Calculated properties

Compound & System & Method & Mean-field Néel temperature T_N from linear-response theory [K] \\
\hline
chalcopyrite FeCuSe$_2$ & transition: Néel & r²SCAN linear response, mean field & 981 \\